Computed values

## InAlAs2 [P3m1], (11-20) surface, 4.1 Å film
HSE results
surface energy: 0.48 J/m2

## CdHg2S3 [Imm2], (100) slab, 10.4 Å thin film
MACE-MPA-0 (machine-learned potential) results
surface energy: 0.21 J/m2